First-principles data

* RbK₂Cu₃AsP (No. 160): WC (remark: doubtful: it includes the strain energy of another functional's geometry) energy of mixing from RbK2Cu3As2 and RbK2Cu3P2 in the R-3m structure -2.878 meV/atom